Simulation summary

Calculations on Zr6CN3 (space group R3) (+0.75% uniaxial strain along [0001]) with DFT-r2SCAN yield an electronic DOS in a window of about ±0.2 eV centered on the Fermi energy of 0.597 states/eV per atom, a strain energy per atom of 0.751 meV/atom and a tension-positive uniaxial stress of 2.319 GPa.
With MACE-MPA-0 (machine-learned potential), we obtain for In4Ga2P3As3 (space group Cm) a volume of 26.1 Å³/atom.
Calculations on wurtzite H4NF (+1% biaxial strain in the (0001) plane) with DFT-PBEsol yield an electron effective mass of 0.55 m0.
Calculations on PTaO4 (space group Cmcm) (on the lattice of PVO4) with DFT-PBE yield a mean distance to the closest neighbouring atom of 1.624 angstrom and a mean Ta-site bond distance (CN = 6) of 2.112 angstrom.
With DFT-PBEsol, we obtain for Eu3Pt4In4 (space group I-43m) a magnetization M of 1.89 μB per atom.
Calculations on ordered Hf0.5Ti0.5Se2 (space group P2_1/m) with HSE03 yield a calculated energy band gap of 0.94 eV.
With DFT-PBEsol, we obtain for SnSi7C8 (space group Cm) (-0.5% biaxial strain in the (001) plane) a volume of 10.9 Å³/atom.
With CHGNet 0.3.0 (machine-learned potential), we obtain for CsScMo2O8 (space group P-3m1) (+1% uniaxial strain along [1-100], other dimensions held) a strain energy per atom of 0.369 meV/atom and a tension-positive uniaxial stress of 0.534 GPa.
Calculations on Pb4SnSe5 (space group I4/mmm) (-2% biaxial strain in the (001) plane) with RPBE yield a strain energy per atom of 9.226 meV/atom and a mean in-plane stress (negative in compression) of -2.525 GPa.
Calculations on TiMoRe2 (space group Fm-3m) with DFT-PBE (remark: without LO-TO splitting) yield a highest optical phonon frequency at Γ of 275 cm-1.
With DFT-PBEsol, we obtain for AlNbO4 (space group P-4m2) a volume of 9.8 Å³/atom.
Calculations on InAl4As3Sb2 (space group R3m) (on the lattice of GaAl4As3Sb2) with DFT-PBEsol yield an electron effective mass of 0.10 m0.
With DFT-PBEsol, we obtain for K4CuP2 (space group R-3m) a volumetric mass density of 2.063 g/cm^3, a mean distance to the closest neighbouring atom of 2.804 angstrom, an a-axis length of 5.492 angstrom, a c-axis length of 26.06 angstrom and a mean Cu-site bond distance (CN = 2) of 2.149 angstrom.
With PBE+U, we obtain for CaLaCoO4 (space group P212121) an a-axis length of 5.683 angstrom, a unit cell dimension b of 6.902 angstrom and a c-axis length of 10.67 angstrom.
Calculations on PtCuAl2 (space group P-3m1) with DFT-PBEsol (remark: without LO-TO splitting) yield a highest optical phonon frequency at Γ of 275 cm-1.
With DFT-r2SCAN, we obtain for a sheet of TiTe2 a mean 2D Young's modulus of 47.20 N/m.
With DFT-PBE, we obtain for LiHNb2O6 (space group R3) a calculated energy band gap of 3.01 eV.
With DFT-r2SCAN, we obtain for WReS2Se2 (space group P-6m2) (remark: doubtful: it includes the strain energy of another functional's geometry) a ΔEf of -0.45 eV atom⁻¹.
With PET-OMAD-S (machine-learned potential), we obtain for Bi5Sb3Te12 (space group Pm) a volume of 32.8 Å³/atom.
Calculations on SnReS2Se2 (space group P3m1) with r²SCAN+D3(BJ) yield a ΔEf of -0.18 eV atom⁻¹.
With revPBE, we obtain for Cu3Cl2Br (space group Immm) a ΔEf of -0.17 eV atom⁻¹.
Calculations on a nanosheet of MgI2 with PW91 (remark: without LO-TO splitting) yield a highest optical phonon frequency at Γ of 279 cm-1.
With DFT (LDA), we obtain for YAlN2 (space group I4_1/amd) a mh* (harmonic average over directions) of 0.450 m0.
With DFT-PBEsol, we obtain for Cu2OS (space group R-3m) (remark: doubtful: it includes the strain energy of another functional's geometry) a ΔEf of -0.27 eV atom⁻¹.